DFT results

GaN, Mn incorporated on the Ga sublattice next to H at an interstitial site, charge +1, spin 2, about Cs symmetry, nucleus: Mn with 4 N at 1.89 to 2.43 Å, 1 H at 1.94 Å and 2 Ga at 2.72 Å, part of the defect and with the most spin
functional: r2SCAN on HSE06 geometries
remark: transition-metal guests' couplings missed their lab check; the orbital term is left out, and may be large
isotropic ⁵⁵Mn hyperfine coupling a: 64.0 MHz
axial ⁵⁵Mn hyperfine coupling b (A∥ = a + 2b): 19.6 MHz

zircon-type HfSiO4, Mn incorporated on the Hf sublattice, charge -2, spin 5/2, about D2d symmetry, nucleus: Mn with 8 O at 2.17 to 2.42 Å, part of the defect and with the most spin
functional: PBEsol on HSE06 geometries
remark: transition-metal guests' couplings missed their lab check; the orbital term is left out, and may be large
isotropic ⁵⁵Mn hyperfine coupling a: -148 MHz
axial ⁵⁵Mn hyperfine coupling b (A∥ = a + 2b): -1.14 MHz

Ge, substitutional Mn dopant, at the measured lattice, charge -1, spin 2, about Cs symmetry, nucleus: Mn with 4 Ge at 2.46 to 2.50 Å, part of the defect and with the most spin
functional: DD-PBE0 on HSE06 geometries
remark: transition-metal guests' couplings missed their lab check; the orbital term is left out, and may be large
isotropic ⁵⁵Mn hyperfine coupling a: -37.7 MHz
axial ⁵⁵Mn hyperfine coupling b (A∥ = a + 2b): -8.11 MHz